First-principles data

Formula & Case & Functional & Remark & Core-level C 1s binding energy (from the vacuum level of the adsorbate-free surface, calibrated to one measured line) [eV] \\
\hline
monoclinic HfO$_{2}$(-111) fluorinated to 18.3 F atoms/nm² & C atom (bonded to 3 H and In; one of 2 alike) of intact adsorbed InMe3, coverage 0.76 × 10¹⁴ cm⁻² & r²SCAN ΔSCF on r²SCAN+rVV10 geometries & its lab check passed, but had no case like this; the surface is metastable, as it has a lower form; partly dissociated, with a bond stretched by over 18%; at best metastable, as a reacted form is lower; a bond of the surface opens & 290.47 \\
amorphous Al2O3 with 7.2 OH per nm² & C atom (in C2H5Zn; bonded to 3 H and C) of the adsorbed product of the step O-H* + ZnEt2 → O-ZnEt* + C2H6, coverage 0.90 per nm² & r²SCAN ΔSCF on r²SCAN+rVV10 geometries & its lab check passed, but had no case like this; one small patch, and a learned potential made the glass; the surface is metastable, as it has a lower form; the product may have lower forms & 290.07 \\